Simulation summary

When Zn-doped SrZrO₃ perovskite (1 Zn replacing Sr per 8 f.u.) (zero-stress geometry, space group Pm, pseudocubic axes labelled so that a ≤ b ≤ c) is calculated with PBEsol on r²SCAN+rVV10 geometries (remark: this method missed its lab check), the optical permittivity along a is 4.76, the optical permittivity along b is 4.67 and the optical permittivity along c is 4.64.

We ran LAK on r²SCAN geometries on an O atom (bonded to 2 In and 1 Ga; 3.11 Å from the defect) at an O vacancy holding one H (charge -1; as H on metal; the missing O was bonded to 2 In and 2 Zn; nearest metals Zn at 1.8 Å, Zn at 1.9 Å, In at 2.1 Å, In at 2.6 Å and Zn at 3.7 Å) in amorphous In-Ga-Zn oxide (In:Ga:Zn = 3:1:1) (remark: such values missed their lab check; a learned potential made the glass; it may ionize in a larger cell; metals trap two of the electrons, and in HSE06 such forms are almost never as stable as charge +1) and found that its quadrupole coupling C_Q of ¹⁷O is 3.66 MHz.